First-principles data

formula  system  functional  remark  core-level Rh 3d5/2 binding energy (from the Fermi level, calibrated to one measured line) [eV]  core-level Rh 3d5/2 binding-energy shift (relative to the substrate's own line) [eV]
bare Rh(111)  surface Rh atom (bonded to 9 Rh, and to Si of the adsorbate; 0.1 Å above the adsorbate-free surface's top heavy atom) beside the adsorbed product of the step SiMe3(NMe2) → SiMe3* + NMe2*, coverage 1.01 per nm²  PBEsol ΔSCF on r2SCAN+rVV10 geometries  its lab check passed, but had no case like this; the product may have lower forms  306.95  -0.27